DFT results

DFT-PBEsol run on Rh (Fm-3m, No. 225), fully relaxed (001)[110] shear deformation finished: τ_true at shear strain γ = 1.4% = 2.99 GPa, τ_true at shear strain γ = 3.5% = 7.37 GPa, τ_true at shear strain γ = 7% = 14.1 GPa, τ_true at shear strain γ = 10.5% = 19.7 GPa